crystal & space group & system & method & result \\
\hline
CaNi$_{4}$Sb$_{2}$ & I4/mcm, tetragonal & - & DFT-PBEsol & incompressibility 128 GPa \\
Bi$_{4}$Mg$_{5}$Sr & P$\bar{3}$m1, trigonal & neutral Bi vacancy ($\mathrm{V_{Bi}}$) (4-fold site), 40-site supercell, all Δμ = 0 relative to the elemental phases & DFT-PBEsol & E$_{f}$ 2.50 eV \\
LaO$_{6}$Y$_{3}$ & R3, rhombohedral & substitutional Lu impurity at the La site ($\mathrm{Lu_{La}}$), 1 in every 4 substituted & DFT (r2SCAN) & lattice parameter a 5.860 Å; unit cell dimension c 15.12 Å; avg. dopant–NN distance (6 neighbors) 2.284 Å; relative variation of the volume per atom -1.442 % \\
SiGe2N4 & P21/m & Ga substituting for Ge (site 2 of 2), 1 in 8 & DFT (r2SCAN) & lattice parameter a 7.929 Å; b 3.018 Å; unit cell dimension c 7.916 Å; avg. dopant–NN distance (4 neighbors) 1.887 Å; relative variation of the volume per atom 0.957 % \\